Simulation summary

At the HSE06 hybrid DFT level, an O vacancy near the interface of SiO2 on the polar faces of Al0.25Ga0.75N (4.4 Å into the amorphous SiO2 from interface 1, the metal face, (0001), of Al0.25Ga0.75N against SiO2, at a site bonded to 2 Si) (remark: one site in one model; includes a wider rearrangement of the stack; not converged with the cell's size; this method missed its lab check) shows an E(+2/+1) − E_V, with E_V of Al0.25Ga0.75N of 2.47 eV, a depth of the (+2/+1) level below the Al0.25Ga0.75N conduction band minimum of 1.25 eV, a defect level (+2/+1) above E_V of a-SiO2 of 3.48 eV, a separation between the amorphous SiO2 conduction-band edge and the +2/+1 trap level, E_C − E_t of 3.99 eV, an E(+1/0) − E_V, with E_V of Al0.25Ga0.75N of 3.15 eV and a depth of the (+1/0) level below the Al0.25Ga0.75N conduction band minimum of 0.57 eV. According to HISS, an N dangling bond (backed by two Si) near the interface of Si3N4 on the polar faces of Al0.25Ga0.75N (5.3 Å into the amorphous Si3N4 from interface 1, the metal face, (0001), of Al0.25Ga0.75N against Si3N4) (remark: one site in one model; the same calculation in HSE06 missed its lab check) has an E(+1/0) − E_V, with E_V of Al0.25Ga0.75N of 2.37 eV and an E(0/-1) − E_V, with E_V of Al0.25Ga0.75N of 2.55 eV. At the HSE06 hybrid DFT level, interstitial hydrogen close to the interface between Al2O3 and Al0.25Ga0.75N(0001) (5.0 Å into the Al0.25Ga0.75N from interface 2, the N face, (000-1), of Al0.25Ga0.75N against Al2O3, bonded to 1 N at charge +1, bonded to 1 Al + 2 Ga at charge -1) (remark: one site in one model; one charge is only metastable; this method missed its lab check) shows an E(+1/0) − E_V, with E_V of Al0.25Ga0.75N of 3.90 eV, a depth of the (+1/0) level below the Al0.25Ga0.75N conduction band minimum of -0.19 eV, a defect level (+1/0) above E_V of a-Al2O3 of 4.95 eV and a separation between the amorphous Al2O3 conduction-band edge and the +1/0 trap level, E_C − E_t of 0.49 eV.